[an optimally tuned hybrid (PBE-based, with a spin-orbit correction)] Br4InK3 (#139): excess of the minimum direct energy gap over Eg as predicted by the optimally tuned hybrid = 0.02 eV